DFT results

r2SCAN ΔSCF on r2SCAN+rVV10 geometries predicts that a C atom (in C8H24N4Ta; bonded to 3 H and N; one of 8 alike) of reacted Ta(NMe2)5 (split into C8H24FN4Ta (with F from the slab, with no bond to the surface) and C2H6N (on Si)) on Si(100)-(2×1), with one F on each dimer atom (coverage 0.85 per nm²) (remark: its lab check passed, but had no case like this; other products may be lower) has a BE(C 1s) relative to E_vac of the surface prior to adsorption (single-line experimental calibration) of 291.05 eV. r2SCAN ΔSCF on r2SCAN+rVV10 geometries predicts that a surface C atom (bonded to 3 H, and to Cl of the adsorbate; 0.5 Å above the adsorbate-free surface's top heavy atom) beside reacted AlCl3 (split into AlCl2 (on O) and CH3Cl (with CH3 from the slab, with no bond to the surface)) on SiO2(101) (α-cristobalite, 4.9 OCH3 nm⁻²) (θ = 0.61 nm⁻²) (remark: its lab check passed, but had no case like this; other products may be lower) has a BE(C 1s) relative to E_vac of the surface prior to adsorption (single-line experimental calibration) of 290.48 eV. PBEsol ΔSCF on r2SCAN+rVV10 geometries predicts that a C atom (bonded to 3 C and Ru) of intact adsorbed Ru(EtCp)2 on uncovered, distorted (100) face of TaN in its cubic phase (θ = 0.65 nm⁻²) (remark: its lab check passed, but had no case like this; the thin slab distorts; the surface is metastable, as it has a lower form; a lower magnetic state wasn't used; partly dissociated, with a bond stretched by over 18%; the slab is probably too thin, so it may be 0.4 eV off; a bond of the surface opens) has a C 1s core-level binding energy relative to E_F (calibrated against one experimental peak) of 284.87 eV. r2SCAN ΔSCF on r2SCAN+rVV10 geometries predicts that a C atom (in C9H15Pt; bonded to 2 H and C, and to Pt of the surface) of the adsorbed product of the step Pt(MeCp)Me3 → C9H15Pt* + H* (Pt(MeCp)Me3 dissociates at a C-H bond of the ring's methyl) on clean (111) surface of platinum (θ = 0.94 nm⁻²) (remark: its lab check passed, but had no case like this; the program warned about the relaxation's electronic state; the product may have lower forms) has a C 1s core-level binding energy relative to E_F (calibrated against one experimental peak) of 283.87 eV. RPBE ΔSCF on r2SCAN+rVV10 geometries predicts that a C atom (in a molecule with no bond to the surface; bonded to 3 H and C) of intact adsorbed Si(nPr)Cl3 on clean (111) surface of copper (θ = 1.14 nm⁻²) (remark: its lab check passed, but had no case like this; at best metastable, as a reacted form is lower) has a C 1s core-level binding energy relative to E_F (calibrated against one experimental peak) of 284.56 eV. HSE06 ΔSCF on r2SCAN+rVV10 geometries predicts that a C atom (in a molecule with no bond to the surface; bonded to 2 H, O and C) of intact adsorbed BuOH on hydroxylated alpha-phase Al2O3 (0001) with 15.3 × 10¹⁴ bridging OH groups per cm² (θ = 0.73 nm⁻²) has a BE(C 1s) relative to E_vac of the surface prior to adsorption (single-line experimental calibration) of 291.07 eV. r2SCAN ΔSCF on r2SCAN+rVV10 geometries gives a C atom (in C10H9Co2O4; bonded to O and Co; one of 2 alike) of reacted dicobalt hexacarbonyl tert-butylacetylene (split into C10H9Co2O4 (on Ir), 2 × CO (on Ir) and H (on Ir)) on bare Ir(111) (coverage 0.63 per nm²) (remark: its lab check passed, but had no case like this; other products may be lower) a C 1s core-level binding energy relative to E_F (calibrated against one experimental peak) of 285.79 eV. r2SCAN ΔSCF on r2SCAN+rVV10 geometries gives a C atom (in C3H9Si; bonded to 3 H and Si; one of 3 alike) of reacted SiMe3Cl (split into C3H9Si (on O) and Cl (on Ga)) on clean β-Ga2O3(010) slab (θ = 0.73 nm⁻²) (remark: its lab check passed, but had no case like this; the surface is metastable, as it has a lower form; other products may be lower) a BE(C 1s) relative to E_vac of the surface prior to adsorption (single-line experimental calibration) of 289.81 eV. PBEsol ΔSCF on r2SCAN+rVV10 geometries gives a C atom (in C6H16HfN2; bonded to 3 H and C; C-C 1.52 Å) of the adsorbed product of the step O-H* + O-Hf(NEtMe)3* → (O)2Hf(NEtMe)2* + HNEtMe (earlier: Hf(NEtMe)4 binds at O-H and loses NEtMe as HNEtMe) on ZrO2(001) (monoclinic, hydroxylated, bridging OH at 7.5 nm⁻²) (θ = 0.93 nm⁻²) (remark: its lab check passed, but had no case like this; the product may have lower forms) a BE(C 1s) relative to E_vac of the surface prior to adsorption (single-line experimental calibration) of 290.06 eV. r2SCAN ΔSCF on r2SCAN+rVV10 geometries predicts that a C atom (in C12H10Co2O6; bonded to O and Co; one of 4 alike) of reacted dicobalt hexacarbonyl tert-butylacetylene (rearranged) on clean monoclinic HfO2(-111) slab (θ = 0.76 nm⁻²) (remark: its lab check passed, but had no case like this; other products may be lower; less sure, as electrons probably drifted into a level that the hole pulls down) has a BE(C 1s) relative to E_vac of the surface prior to adsorption (single-line experimental calibration) of 293.31 eV. r2SCAN ΔSCF on r2SCAN+rVV10 geometries predicts that a C atom (bonded to H, 2 C and Hf, and to Rh of the surface) of intact adsorbed HfCp(NMe2)3 on clean (111) surface of rhodium (θ = 1.01 nm⁻²) (remark: its lab check passed, but had no case like this; partly dissociated, with a bond stretched by over 18%) has a C 1s core-level binding energy relative to E_F (calibrated against one experimental peak) of 284.49 eV. r2SCAN ΔSCF on r2SCAN+rVV10 geometries predicts that a C atom (in C2H3O2, which has no bond to the surface; bonded to 2 O and C) of reacted acetic acid (split into C2H3O2 (with no bond to the surface) and H (on N)) on NH2/NH3-terminated GaN(0001) (3:1, one adsorbate on each top Ga atom) (θ = 0.95 nm⁻²) (remark: its lab check passed, but had no case like this; the slab has an unscreened polarization field; the slab's own field lowers the top's lines by roughly 0.2 eV against the substrate's; other products may be lower) has a BE(C 1s) relative to E_vac of the surface prior to adsorption (single-line experimental calibration) of 291.80 eV.